[r2SCAN meta-GGA] Mg2PbCl6 in P-31m: enthalpy of formation = -1.88 eV per atom
[r2SCAN+D3(BJ)] monoclinic Ti₂VMoC₄ in C2/m: enthalpy of formation = -0.72 eV per atom